Calculations on the aqueous equilibrium [As(H3SiO4)(OH)2] ⇌ [As(H2SiO4)(OH)2]⁻ + H⁺ (ligand, in any protonation state: silicate) with LC-ωPBE-D3(BJ)/SMD//B3LYP-D4 with no outer waters and a literature proton hydration energy (remark: the same calculation in ωB97M-V/SMD missed its lab check; the method's mean absolute error on like measurements is 4.1 log units) yield a pKa at 25 °C of 12.7.

With LC-ωPBE-D3(BJ)/SMD//B3LYP-D4 with no outer waters and a literature proton hydration energy, we obtain for the aqueous equilibrium [Sn(C3H2O4)(OH)2(H2O)2] ⇌ [Sn(C3H2O4)(OH)3(H2O)]⁻ + H⁺ (ligand, in any protonation state: malonate) (remark: the same calculation in ωB97M-V/SMD missed its lab check; the method's mean absolute error on like measurements is 4.1 log units) a pKa at 25 °C of 1.3.

With r2SCAN-D4/SMD//B3LYP-D4 with 12 explicit outer waters, we obtain for the ionization of [Fe(C<sub>2</sub>H<sub>6</sub>O<sub>7</sub>P<sub>2</sub>)(H<sub>2</sub>O)<sub>4</sub>] in water to its conjugate base [Fe(C<sub>2</sub>H<sub>5</sub>O<sub>7</sub>P<sub>2</sub>)(H<sub>2</sub>O)<sub>4</sub>]⁻ and H⁺ (ligand, in any protonation state: 1-hydroxyethane-1,1-diphosphonate) (remark: the same calculation in ωB97M-V/SMD missed its lab check; the method's mean absolute error on like measurements is 2.6 log units) a pKa at 25 °C of 3.7.

Calculations on the ionization of [WO(C<sub>6</sub>H<sub>4</sub>O<sub>2</sub>)(C<sub>6</sub>H<sub>5</sub>O<sub>2</sub>)(OH)] in water to its conjugate base [WO(C<sub>6</sub>H<sub>4</sub>O<sub>2</sub>)<sub>2</sub>(OH)]⁻ and H⁺ (ligand, in any protonation state: catecholate) with r2SCAN-D4/SMD//B3LYP-D4 with 12 explicit outer waters (remark: the same calculation in ωB97M-V/SMD missed its lab check; the method's mean absolute error on like measurements is 2.6 log units) yield a pKa at 25 °C of 1.0.

With PBE0-D3(BJ)/SMD//B3LYP-D4 with no outer waters and a literature proton hydration energy, we obtain for the aqueous equilibrium [Ce(H3SiO4)(H2O)7]³⁺ ⇌ [Ce(H3SiO4)(OH)(H2O)6]²⁺ + H⁺ (ligand, in any protonation state: silicate) (remark: the same calculation in ωB97M-V/SMD missed its lab check; the method's mean absolute error on like measurements is 4.1 log units) a pKa at 25 °C of -1.6.

Calculations on the ionization of [Fe(C<sub>2</sub>O<sub>4</sub>)(H<sub>2</sub>O)<sub>4</sub>] in water to its conjugate base [Fe(C<sub>2</sub>O<sub>4</sub>)(OH)(H<sub>2</sub>O)<sub>3</sub>]⁻ and H⁺ (ligand, in any protonation state: oxalate) with ωB97M-V/SMD//B3LYP-D4 with no outer waters and a literature proton hydration energy (remark: this method missed its lab check; the method's mean absolute error on like measurements is 4.1 log units) yield a pKa at 25 °C of 9.2 and a standard Gibbs energy of reaction at 25 °C of 52.3 kJ/mol.

Calculations on the aqueous equilibrium [Mg(C6H5O7)(H2O)3]⁻ ⇌ [Mg(C6H5O7)(OH)(H2O)2]²⁻ + H⁺ (ligand, in any protonation state: citrate) with r2SCAN-D4/SMD//B3LYP-D4 with 12 explicit outer waters (remark: the same calculation in ωB97M-V/SMD missed its lab check; the method's mean absolute error on like measurements is 2.6 log units) yield a pKa at 25 °C of 11.9.

With PBE0-D3(BJ)/SMD//B3LYP-D4 with no outer waters and a literature proton hydration energy, we obtain for the acid dissociation [Zn(CH<sub>2</sub>N<sub>5</sub>)<sub>2</sub>(H<sub>2</sub>O)<sub>4</sub>] ⇌ [Zn(CH<sub>2</sub>N<sub>5</sub>)<sub>2</sub>(OH)(H<sub>2</sub>O)]⁻ + H⁺ + 2 H<sub>2</sub>O in water (ligand, in any protonation state: 5-aminotetrazolate) (remark: the same calculation in ωB97M-V/SMD missed its lab check; the method's mean absolute error on like measurements is 4.1 log units) a pKa at 25 °C of 6.5.